Simulation summary

NH3 on amorphous SiO2 (4.1 F per nm²), coverage 0.69 per nm², intact
functional: CCSD(T)-corrected RPA+rSE//r²SCAN+rVV10
remark: not checked against measurements; one small patch, and a learned potential made the glass; the surface is metastable, as it has a lower form
adsorbate binding energy E_b (more negative = stronger binding): -0.53 eV

BF3 adsorbed on hydroxylated monoclinic HfO2(-111) with 2.3 × 10¹⁴ terminal and 2.3 × 10¹⁴ bridging OH per cm², coverage 0.76 per nm², intact
functional: RPBE-D3//r²SCAN+rVV10
remark: not checked against measurements
adsorbate binding energy E_b (more negative = stronger binding): -1.33 eV

NiCp2 adsorbed on amorphous Al2O3 with 7.2 OH per nm², coverage 0.90 per nm², intact
functional: RPBE-D3//r²SCAN+rVV10
remark: not checked against measurements; one small patch, and a learned potential made the glass; the surface is metastable, as it has a lower form
adsorbate binding energy E_b (more negative = stronger binding): -0.86 eV

adsorbed Cl atom on O-precovered Rh(111), O precoverage 9.9 × 10¹⁴ cm⁻², 1.01 nm² cell
functional: RPBE//rev-vdW-DF2
remark: the same calculation in rev-vdW-DF2 missed its lab check on clean surfaces; the layer rearranges into a higher form than its reference, and a lower one may exist; the search may have missed a lower arrangement of the layer
adsorption energy ΔE_ads (exothermic negative): -1.63 eV
coverage-induced change in adsorption energy from the clean surface (positive if weaker): 1.32 eV

SiH3Cl on Mo(110)
functional: RPBE//rev-vdW-DF2
remark: the same calculation in rev-vdW-DF2 missed its lab check; some starts fell apart, so it may be short-lived
adsorption energy ΔE_ads (exothermic negative): -1.82 eV
formation energy (gas-phase references: SiH4, HCl, H2): -2.50 eV

Si2H6 adsorbed on Si(100)-(2×1), with one OH and one H on each dimer, and every OH on the same side of the row, coverage 0.85 per nm², intact
functional: ωB97M-V//r²SCAN+rVV10
remark: not checked against measurements; at best metastable, as a reacted form is lower in r2SCAN+rVV10
adsorbate binding energy E_b (more negative = stronger binding): -0.52 eV

Si-terminated IrSi(011) slab (axes b < a < c) carrying adsorbed IrH(PF3)4
functional: RPBE//rev-vdW-DF2
remark: the same calculation in rev-vdW-DF2 missed its lab check
adsorption energy ΔE_ads (exothermic negative): 0.70 eV
ΔE_form (ref. Ir(s), HF(g), PH3(g), H2(g)): -5.08 eV

CH3F on clean Ir(111), coverage 0.98 per nm², intact
functional: r²SCAN+rVV10
remark: this method missed its lab check
adsorbate binding energy E_b (more negative = stronger binding): -0.34 eV

EtOH adsorbed on bare C54-TiSi2(001), coverage 0.64 per nm², intact
functional: r²SCAN+rVV10
remark: not checked against measurements; the thin slab distorts; the surface is metastable, as it has a lower form
adsorbate binding energy E_b (more negative = stronger binding): -1.24 eV

C2H2 on the Mo/Si-terminated (110) surface of tetragonal MoSi2
functional: r²SCAN+rVV10//rev-vdW-DF2
remark: the same calculation in rev-vdW-DF2 missed its lab check
adsorption energy ΔE_ads (exothermic negative): -3.34 eV
formation energy ΔE_f with respect to gaseous CH4 and H2: 1.57 eV

adsorbed F atom on the bare (111) surface of Cu2O, coverage 0.81 per nm²
functional: RPBE-D3//r²SCAN+rVV10
remark: not checked against measurements; the gap nearly closes, so it's sensitive to the cell and method; distant slab atoms move, so it may depend on the cell's size; the surface is metastable, as it has a lower form
adsorbate binding energy E_b (more negative = stronger binding): -3.70 eV
E_ad referenced to 0.5 F2: -2.73 eV

Si(nPr)Cl3 adsorbed on hydroxylated anatase TiO2(001), with 4.7 terminal OH per nm², coverage 0.78 per nm², intact
functional: HSE06-D3//r²SCAN+rVV10
remark: not checked against measurements; the real surface's reconstruction is left out
adsorbate binding energy E_b (more negative = stronger binding): -0.94 eV